NiBe4Zn (F-43m); phonons alone in r²SCAN, at 300 K; mean free path of conduction electrons at 300 K with the r2SCAN meta-GGA: 18.7 nm
BeHfSi (P6₃/mmc); r2SCAN; bulk modulus B_0: 153 GPa